Calculated properties

According to mBEEF, HfSSe (space group C2/m) (at 1.5 GPa) has a mean electron mass of 0.56 m_e. According to DFT (LDA), In$_3$Ga$_3$PSb$_5$ (space group Pmm2) (-1.2% biaxial strain in the (001) plane) has a density of states within about 0.4 eV of the Fermi level of 0.416 states/eV per atom. According to PET-OMat-S (machine-learned potential), LaRuOsSi2 (space group I-4m2) has a volume of 18.0 Å³/atom. At the DFT-PBEsol level, Ba$_2$LaAcO$_4$Br$_2$ (space group Amm2) shows a median energy of the optical transitions of 7.702 eV. According to DFT-HSE06, Mg$_2$SiGeO$_6$ (space group C2/m) has a volume of 8.6 Å³/atom. According to rev-vdW-DF2, RbAu$_2$PSe$_4$ (space group I222) (+1.5% biaxial strain in the (001) plane) has a mean electron mass of 0.35 m_e. At the PET-OMat-S (machine-learned potential) level, V$_4$Nb$_4$Mo (space group I4/mmm) (remark: without LO-TO splitting) shows a top optical phonon of 233 cm-1. At the r²SCAN+D3(BJ) level, sulphur dioxide (SO$_2$) (space group Aea2) (+1% uniaxial strain along [010]) shows a hole mass (harmonic mean over directions) of 1.872 m_e, an energy relative to the unstrained cell of -0.033 meV/atom and a uniaxial stress, positive in tension of 0.176 GPa. At the DFT-r2SCAN level, VCo7 (space group P-6m2) (remark: doubtful) shows a density of states within about 0.2 eV of the Fermi level of 0.791 states/eV per atom, a spin polarisation near the Fermi level of -62.42 %, a shear modulus (Hill average) of 94.35 GPa, a Young's modulus (Hill average) of 246.6 GPa, an elastic constant C11 of 342.8 GPa and an elastic constant C12 of 188.3 GPa. When InTe (6-coordinate, Fm-3m) at ambient pressure is measured, the bulk modulus is 69.7 GPa. At the PET-MAD-S 1.6 (machine-learned potential) level, indium monotelluride (InTe) (space group Fm$\bar{3}$m) (at 1.5 GPa) shows a bulk modulus of 44 GPa. According to GW (G0W0@r²SCAN), phosphorus trifluoride (PF$_3$) (space group Ama2) (at 8 GPa) has a calculated smallest direct gap of 9.723 eV. According to MACE-MPA-0 (machine-learned potential), Ca2MnBiO6 (space group C2/m) has a volume of 13.1 Å³/atom.